DFT results

r²SCAN run on NbCoAs2 [Pnma] finished: states at the Fermi level per eV per atom of its element (Nb 4d) = 0.70, states at the Fermi level per eV per atom of its element (Co 3d) = 0.92, states at the Fermi level per eV per atom of its element (As 4s) = 0.013, states at the Fermi level per eV per atom of its element (As 4p) = 0.15
r²SCAN run on Cu6AlSi [Pmm2] finished: interband ε2 (3 eV) = 14, interband ε2 (5 eV) = 6.8
r²SCAN run on Ti6CO2 [Pnnm] finished: mean Bader basin volume (Ti) = 13.1 Å³, mean Bader basin volume (C) = 13.3 Å³, mean Bader basin volume (O) = 9.9 Å³
r²SCAN run on Y4InSnN2 [P-6m2] finished: field gradient Vzz (In) = -31.4 ×10²¹ V/m², field gradient's asymmetry (In) = 0.00, quadrupole coupling size (In) = 585 MHz, highest NQR line (In) = 97.6 MHz, field gradient Vzz (Sn) = -35.8 ×10²¹ V/m², field gradient's asymmetry (Sn) = 0.00
r2SCAN+U run on KCeMgBr6 [P-31c] finished: mean Bader basin volume (K) = 23.2 Å³, mean Bader basin volume (Ce) = 21.2 Å³, mean Bader basin volume (Mg) = 6.1 Å³, mean Bader basin volume (Br) = 43.7 Å³
r2SCAN shifted to the HSE06 gap run on SrSc2O4 (strontium scandate) [Fd-3m] finished: refractive index at long wavelengths = 1.89, electronic permittivity = 3.58, refractive index at 589 nm = 1.93, Abbe number = 39, onset of direct absorption at 1 per μm = 5.80 eV, calculated onset above band gap = 0.49 eV
r2SCAN+U+rVV10 run on Rb4Mn3SnCl12 [Im-3m] finished: nearest neighbours (Mn–Cl) = 2.44 Å, nearest neighbours (Sn–Cl) = 2.72 Å, nearest neighbours (Rb–Cl) = 3.64 Å
r2SCAN+rVV10 run on Cs3Ce2YSe6 [C2/m] finished: mean Bader charge (Cs) = 0.77 e, mean Bader charge (Ce) = 1.82 e, mean Bader charge (Y) = 1.98 e, mean Bader charge (Se) = -1.32 e
r2SCAN+rVV10 run on CsLiOsCl6 [P312] finished: electrons per atom (filled shells, Cs 5p) = 6.0, band centre from the valence band top (filled shells, Cs 5p) = -7.91 eV, electrons per atom (filled shells, Os 5d) = 6.0, band centre from the valence band top (filled shells, Os 5d) = -3.56 eV, electrons per atom (filled shells, Cl 3p) = 5.5, band centre from the valence band top (filled shells, Cl 3p) = -3.32 eV
r²SCAN run on SrCu2F6 [C2/m] finished: bulk modulus = 61 GPa
r2SCAN+rVV10 run on NbSbF10 [P-1] finished: gap slope with pressure = 33.8 meV/GPa, calculated gap slope with log volume = -0.51 eV, calculated least direct gap slope with log volume = -0.51 eV, hydrostatic bulk modulus = 15.0 GPa
r²SCAN run on CaMgAu2Zn2 [P-3m1] finished: plasma frequency = 6.41 eV, rms Fermi velocity = 9.32 ×10⁵ m/s, resistivity times mean free path = 11.7 ×10⁻¹⁶ Ω m², lowest plasma frequency = 5.37 eV, highest plasma frequency = 6.87 eV, resistivity times mean free path along best axis = 10.5 ×10⁻¹⁶ Ω m²